F2NiSn2Te2 (P-4m2) by DFT (r2SCAN) -> magnetic moment per atom 0.00 μ_B/atom
As4Rh6Yb (P-6m2) by DFT (r2SCAN) -> magnetic moment per atom 0.01 μ_B/atom
FeNbPtRu (Pmmm) by DFT (r2SCAN) -> magnetic moment per atom 0.67 μ_B/atom
Cl8HgKMn2 (P-1) by r2SCAN+U+rVV10 -> magnetic moment per atom 0.75 μ_B/atom
AlMn6Ta5 (Immm) by DFT (r2SCAN) -> magnetic moment per atom 0.15 μ_B/atom
CuLiO4Pt (Imma) by DFT (r2SCAN) -> magnetic moment per atom 0.00 μ_B/atom
D019 Co3Cr by DFT (r2SCAN) -> magnetic moment per atom 0.32 μ_B/atom
Mn3Nb2Pt (P6_3/mmc) by DFT (r2SCAN) -> magnetic moment per atom 0.00 μ_B/atom
NiRh6Pt (C2/m) by DFT (r2SCAN) -> magnetic moment per atom 0.00 μ_B/atom
Cu2HgI5 (P1) by r2SCAN+U+rVV10 -> magnetic moment per atom 0.00 μ_B/atom
La2CuTiSe5 (Cmc21) by DFT (r2SCAN) -> magnetic moment per atom 0.00 μ_B/atom
CaF12Rb2V3 (R-3m) by r2SCAN+U -> magnetic moment per atom 0.39 μ_B/atom
TlPuCl4 (C2/c) by r2SCAN+rVV10 -> magnetic moment per atom 0.83 μ_B/atom
Pt2Ti4Zn5 (P2/m) by DFT (r2SCAN) -> magnetic moment per atom 0.01 μ_B/atom
F6Li4Na (Cmcm) by DFT (r2SCAN) -> magnetic moment per atom 0.09 μ_B/atom
RhTiV2 (F-43m) by DFT (r2SCAN) -> magnetic moment per atom 0.20 μ_B/atom
B2Ir5Mg2Ni (P4/mbm) by DFT (r2SCAN) -> magnetic moment per atom 0.00 μ_B/atom
KNpO4Rb (I4mm) by DFT (r2SCAN) -> magnetic moment per atom 0.00 μ_B/atom
EuI8K6 (Fm-3m) by r2SCAN+rVV10 -> magnetic moment per atom 0.47 μ_B/atom
Ba4Ga3Ir2 (C2/m) by DFT (r2SCAN) -> magnetic moment per atom 0.07 μ_B/atom
AuNi6Sc12 (Im-3) by DFT (r2SCAN) -> magnetic moment per atom 0.15 μ_B/atom
CrGaMg2N4 (Pmn2_1) by DFT (r2SCAN) -> magnetic moment per atom 0.12 μ_B/atom
Na3ThTi2Te6 (C2/m) by r2SCAN+rVV10 -> magnetic moment per atom 0.25 μ_B/atom
F11PaPu2 (Ibam) by r2SCAN+U -> magnetic moment per atom 0.71 μ_B/atom
Rb2KNpSe4 (P2/m) by r2SCAN+rVV10 -> magnetic moment per atom 0.00 μ_B/atom
RbTl2MnCl6 (P21/c) by r2SCAN+U+rVV10 -> magnetic moment per atom 0.40 μ_B/atom
Hf5TiZn4 (P4/mmm) by DFT (r2SCAN) -> magnetic moment per atom 0.00 μ_B/atom
K2Sr2PuO6 (C2/m) by r2SCAN+U -> magnetic moment per atom 0.18 μ_B/atom
CdMnGa4S8 (P-4) by DFT (r2SCAN) -> magnetic moment per atom 0.00 μ_B/atom
MgNSc3 (Pm) by DFT (r2SCAN) -> magnetic moment per atom 0.08 μ_B/atom
Fe13O30Ti7 (P1) by r2SCAN+U -> magnetic moment per atom 0.08 μ_B/atom
NiSr4 (Pm-3m) by DFT (r2SCAN) -> magnetic moment per atom 0.00 μ_B/atom